DFT results

We ran DFT-PBE on K4ZnBiAs in R3m (+0.5% biaxial strain in the (10-10) plane) and found that its lowest optical phonon at the zone centre (negative if imaginary) is 25.58 cm⁻¹.
We ran DFT-PBE on In2ScLaO6 in R32 (remark: doubtful: it includes the strain energy of another functional's geometry) and found that its energy of formation is -2.4 eV/atom.
When VInO2Se2 in P-6m2 is calculated with PBE+D3(BJ) (remark: doubtful), the density of states within about 0.2 eV of the Fermi level is 0.445 states/eV per atom.
We ran MACE-MPA-0 (machine-learned potential) on Nb6AlSiC4 in P-6m2 and found that its energy of formation is -0.6 eV/atom.